compound  system  functional  remark  result
SiO2(101) (α-cristobalite, 4.9 single silanols/nm²)  band of the Si-O stretch of O bonded to Hf and Si (mixed with the Hf-O stretch of O bonded to Hf and Si; one mode per cell) at the reacting site after the step O-HfCl3* + H2O2 → O-HfCl2(OOH)* + HCl (earlier: HfCl4 binds at O-H and loses Cl as HCl), 1.6 nm² cell  r2SCAN+rVV10  the product may have lower forms  d_avg of the bonds involved in the stretching mode 1.620 Å; Cartesian harmonic force constant k coupling the two atoms along their bond 24.0 eV/Å²; portion of the band attributable to the stated motion 55 %
β-Si3N4(0001) with NH2 and NH coverages of 6.0 and 6.0 nm⁻²  band of the symmetric N-H stretch of weakly hydrogen-bonded NH2 bonded to Si (5 modes per cell) at the reacting site after the step N-H* + MoF6 → N-MoF5* + HF, 1.5 nm² cell  PBEsol  other bonds also changed, which the equation doesn't show; the product may have lower forms  d_avg of the bonds involved in the stretching mode 1.023 Å
otherwise H-terminated Si(110)  band of the Sn-H stretch of SnH3 bonded to Si (one mode per cell) at the reacting site after the step SnH4(g) → SnH3* + H* (at two bonded surface atoms (bare Si and bare Si)), 1.3 nm² cell  PBEsol  the product may have lower forms  d_avg of the bonds involved in the stretching mode 1.712 Å
amorphous Al2O3 slab bearing 7.2 OH per square nanometer of surface  band of the O-H stretch of OH bonded to Al and Hf (one mode per cell) at the reacting site after the step O-H* + HfCl4 → O-HfCl3* + HCl, 1.1 nm² cell  PBEsol  one small patch, and a learned potential made the glass; other bonds also changed, which the equation doesn't show; the product may have lower forms  d_avg of the bonds involved in the stretching mode 0.970 Å
p(2×2)-O on Ir(111) at a quarter monolayer in fcc hollows  band of the C-C stretch of CH bonded to two C and Ru (the lower in wavenumber of 2 such; one mode per cell) at the reacting site after the step RuCp2 → Ru(C5H5)* + C5H5*, 1.0 nm² cell  r2SCAN+rVV10  the product may have lower forms  d_avg of the bonds involved in the stretching mode 1.428 Å; Cartesian harmonic force constant k coupling the two atoms along their bond 27.8 eV/Å²
AlN(10-10) fully covered with Al–NH2 and N–H groups (one adsorbate per top-layer Al or N)  band of the Al-N stretch of NH2 bonded to Al (mixed with the motion of the slab's own bonds; rock of NH2 bonded to Al; 4 modes per cell) at the reacting site before the step N-H* + Hf(NMe2)4 → N-Hf(NMe2)3* + HNMe2, 0.9 nm² cell  r2SCAN+rVV10  -  d_avg of the bonds involved in the stretching mode 1.829 Å; Cartesian harmonic force constant k coupling the two atoms along their bond 15.4 eV/Å²; portion of the band attributable to the stated motion 70 %
uncovered (0001) face of ruthenium  band of the C-O stretch of CO bonded to W (mixed with the C-O stretch of CO bonded to Ru; the lower in wavenumber of 2 such; one mode per cell) at the reacting site after the step W(CO)5* → W(CO)4* + CO* (earlier: W(CO)6 dissociates at its bond to CO), 1.0 nm² cell  PBEsol  the product may have lower forms  d_avg of the bonds involved in the stretching mode 1.154 Å
hydroxylated (001) surface of monoclinic HfO2 with 7.6 bridging OH groups per nm²  band of the antisymmetric Hf-O stretch of OH bonded to two Hf (mixed with the symmetric Hf-O stretch of OH bonded to two Hf; Hf-O stretch of OH bonded to two Hf; 2 modes per cell) at the reacting site after the step O-H* + O-HfCl3* → (O)2HfCl2* + HCl (earlier: HfCl4 binds at O-H and loses Cl as HCl; one surface proton had also moved), 1.1 nm² cell  r2SCAN+rVV10  the product may have lower forms  d_avg of the bonds involved in the stretching mode 2.137 Å; Cartesian harmonic force constant k coupling the two atoms along their bond 5.6 eV/Å²
uncovered (110) face of molybdenum  band of the symmetric Mo-C stretch of CH3 bonded to three Mo (one mode per cell) at the reacting site after the step InMe3 → InMe2* + Me*, 1.1 nm² cell  PBEsol  the product may have lower forms  d_avg of the bonds involved in the stretching mode 2.293 Å
Ga2O3(010) (β phase, clean surface)  band of the antisymmetric Ga-N stretch of N bonded to two C and two Ga (mixed with the skeletal bend at N bonded to two C and two Ga; skeletal bend at Ga bonded to N and three O; one mode per cell) at the reacting site after the step SiMe3(NMe2) → SiMe3* + NMe2*, 1.4 nm² cell  r2SCAN+rVV10  the product may have lower forms  d_avg of the bonds involved in the stretching mode 2.021 Å; Cartesian harmonic force constant k coupling the two atoms along their bond 5.9 eV/Å²; portion of the band attributable to the stated motion 24 %
uncovered (111) face of aluminum  band of the Al-Si stretch of Si bonded to Al and three C (mixed with the motion of the slab's own bonds; one mode per cell) at the reacting site after the step SiMe3(NMe2) → SiMe3* + NMe2*, 1.1 nm² cell  r2SCAN+rVV10  the product may have lower forms  d_avg of the bonds involved in the stretching mode 2.540 Å; Cartesian harmonic force constant k coupling the two atoms along their bond 4.1 eV/Å²; portion of the band attributable to the stated motion 70 %
fully passivated Ge(100)-2×1 with one SH on each dimer atom along one side of the row and one H on each along the other  band of the Ge-S stretch of SH bonded to Ge (2 modes per cell) at the reacting site before the step S-H* + HfCl4 → S-HfCl3* + HCl, 1.3 nm² cell  r2SCAN+rVV10  -  d_avg of the bonds involved in the stretching mode 2.252 Å; Cartesian harmonic force constant k coupling the two atoms along their bond 9.9 eV/Å²